## ordered RuGa0.2Al0.8 (P4/mmm)
r²SCAN results
zz component of the Ga electric-field-gradient tensor in its principal axis system: -0.44 ×10²¹ V/m²
Ga quadrupolar asymmetry parameter η_Q: 0.00
abs(C_Q) for Ga: 1.81 MHz
highest ν_NQR(Ga): 0.903 MHz

## BaO3Se (P21/m)
r²SCAN results
VB1–VB2 splitting: 0.00 eV

## C9H13N5O6 (P-1)
r2SCAN+rVV10 results
energy above hull (E_hull): 307 meV atom⁻¹
E_coh: 4.60 eV atom⁻¹
mass per unit volume: 1.68 g/cm³

## CeCo2Cs2O6 (R-3m)
r2SCAN+U results
hole effective mass in the ab plane: 7.3 m₀

## Ag2Se2Te (C2/m)
r2SCAN+rVV10 results
elastic stiffness C44: 9.0 GPa
elastic stiffness C55: 11.3 GPa
elastic stiffness C66: 15.3 GPa
elastic stiffness C15: 1.6 GPa
elastic stiffness C25: -5.5 GPa
elastic stiffness C35: -8.8 GPa

## Al4Ir3Pd (P4/mmm)
r²SCAN results
mean Bader atomic volume of iridium: 23.9 Å3
mean Bader atomic volume of palladium: 19.0 Å3
mean Bader atomic volume of aluminum: 4.5 Å3

## Chevrel-phase Mo6S8Sr
HSE06 results
maximum absolute local magnetic moment on Mo (atomic-sphere integration): 0.17 μ_B

## CaY2ScSe4 (P2/m)
r²SCAN results
reflectance dip wavelength: 490 nm
minimum reflectance of the dip: 4 %

## Au5SbSn4 (R-3m)
r²SCAN results
G: 14.2 GPa
Young's modulus of elasticity: 40.4 GPa
Poisson ratio: 0.42
mass per unit volume: 11.4 g/cm³
inverse volume compressibility: 83.3 GPa
elastic anisotropy (universal index): 24

## Zr5Ru4Ir (P4/mmm)
r²SCAN results
DOS(E_F): 0.34 per eV per atom

## KBiMn2Cl8 (P-1)
r2SCAN+U+rVV10 results
K 3p electron count per atom (filled states): 6.0
potassium 3p band centre (filled states only, valence band top at zero): -11.74 eV
Bi 6s electron count per atom (filled states): 2.0
bismuth 6s band centre (filled states only, valence band top at zero): -9.35 eV
Bi 6p electron count per atom (filled states): 1.8
Mn 3d electron count per atom (filled states): 5.2

## Ca2MgSr (P4mm)
r²SCAN results
B_0: 19 GPa

## PS2SnY4 (P2/m)
r²SCAN results
nearest-neighbour Y–S distance: 2.82 Å
nearest-neighbour Y–P distance: 2.84 Å
nearest-neighbour Y–Sn distance: 2.94 Å

## O4Sn3 (Pbam)
r²SCAN results
density of states effective mass for electrons: 1.4 m₀
N_C (300 K): 4e+19 cm^-3
energy separation to the next conduction band: 0.00 eV
hole effective mass: 0.89 m₀
density of states effective mass of holes: 1.4 m₀
VB effective density of states at 300 K: 4.4e+19 cm^-3

## Cl6GaIn2Np (R3)
r2SCAN+rVV10 results
V/N: 29.5 Å³ per atom

## AtCl2Li3 (Imm2)
r²SCAN results
energy above hull (E_hull): 30 meV atom⁻¹
mass per unit volume: 3.35 g/cm³
ΔE_f with SOC: -1.698 eV atom⁻¹